Simulation summary

Rh [Fm-3m] (uniaxial tension along [111] superimposed on a constant hydrostatic pressure of 4 GPa, other stress components relaxed, stress and strain relative to the hydrostatic state) was studied in DFT-r2SCAN (remark: run without spin, though a magnetic state lies lower at the highest stress; past the first instability in r2SCAN), where its interatomic distance for the most elongated Rh–Rh neighbor pair under 10% tensile strain equals 2.842 Å, its interatomic distance for the most elongated Rh–Rh neighbor pair under 12.5% tensile strain equals 2.886 Å, its interatomic distance for the most elongated Rh–Rh neighbor pair under 15% tensile strain equals 2.930 Å, its interatomic distance for the most elongated Rh–Rh neighbor pair under 17.5% tensile strain equals 2.975 Å, its interatomic distance for the most elongated Rh–Rh neighbor pair under 20% tensile strain equals 3.020 Å and its interatomic distance for the most elongated Rh–Rh neighbor pair under 22.5% tensile strain equals 3.065 Å.